PBEsol run on IrRh2Co9 (space group P-62m), +1.5% biaxial strain in the (0001) plane finished: magnetization M = 1.4 μ_B/atom